spinel CdAl2S4 (Fd-3m) by HSE -> calculated bandgap 3.5 eV; vs measured: CdAl2S4 (tetragonal, I-4): band gap = 4.2 eV (approximate)
hexagonal O8 Zn2 Zr3 (No. 186) by r²SCANh -> high-frequency dielectric constant ε_∞ 4.08, min ω_opt(Γ) 51 cm-1, highest zone-centre vibrational frequency including the LO shift 701 cm-1
cubic Ca1 O4 Pd3 (No. 223) by r²SCAN, with independent particles -> film k at 193 nm 1.34, refractive index n of the film at 193 nm 1.85
rhombohedral ordered LaGa0.5Al0.5O3 (No. 148) by r²SCAN -> cell volume per atom 11 A^3/atom
SrGa2P2 (R-3m) by HSE -> calculated direct band gap 1.03 eV
Mg2Ag5 (C2/c) by r²SCAN -> smallest principal value of the phonon-limited resistivity tensor at 300 K 3.88 μΩ·cm
orthorhombic Al1 Co1 Fe2 (No. 71) by r²SCAN -> net magnetization 1.6 μ_B/atom
trigonal In1 Mo2 O8 Rb1 (No. 164) by r²SCAN -> calculated direct band gap 4.63 eV